DFT results

Calculations on VMnAl2 (F-43m) (-2% uniaxial strain along [110]) with optB86b-vdW yield an energy relative to the unstrained cell of 2.594 meV/atom and a uniaxial stress, positive in tension of -3.178 GPa.